formula; space group; case; functional; remark; result
iron monoarsenide (FeAs); -; (001) film, approximately 9 Å thick, with Sb on the outermost As sites; r2SCAN; doubtful; work function 4.86 eV
N3NbSr2; C2/c; -; sX-LDA; -; calculated smallest direct gap 3.041 eV
CuAgRhI6; R3; -; r2SCAN+SOC; -; average DOS within approximately ±0.4 eV of the Fermi level 0.711 states/eV per atom
InGa4P4Sb; Imm2; (100) surface, 4.0 Å film; PET-OMat-S+D3(BJ) (machine-learned potential); -; specific surface energy 0.68 J/m²
In3Ti5; P6_3/mcm; -; HSE06; -; average DOS within approximately ±0.4 eV of the Fermi level 0.754 states/eV per atom
BaAg3Te3; R-3; -; TASK; -; average DOS within approximately ±0.4 eV of the Fermi level 0.588 states/eV per atom
AuIn2Pd (110); Fm-3m; 9.4 Å slab; HSE06; -; calculated band gap 0.00 eV
C2MoTa2V; P3m1; manganese substitutional on vanadium, 1-in-4 replacement; HSE06; doubtful: a missing or small moment may come from starting with too little spin, or none; ΔE_sub 3.36 eV
Al2Au4CaSc; R-3m; -; SOGGA; -; average DOS within approximately ±0.4 eV of the Fermi level 0.403 states/eV per atom
Co3Pt2Rh (10-10); P-3m1; 4.6 Å slab; r2SCAN; -; "avg. NN distance rNN 2.461 Å; vertical distance between the film's topmost and bottommost nuclei 3.457 Å; shortest nearest-neighbor distance 2.380 Å"
ordered Ge0.2Si0.8 (101); I4_1/amd; slab thickness 11.5 Å, H-passivated; LAK; doubtful: it includes the strain energy of another functional's geometry; γ (relative to bulk and molecular H2) 0.072 J/m²
In3PAs2; I-4m2; -; r2SCAN; -; electron effective mass 0.03 m₀